First-principles data

Formula; Case; Method; Surface energy [J/m2]
ThCr2Si2-type Rh2BaAs2; (101) slab, film thickness 11.5 Å; PET-MAD-S 1.6 (machine-learned potential); 0.9
alpha-MoB; (110) slab, film thickness 4.4 Å; DFT-LDA; 3.3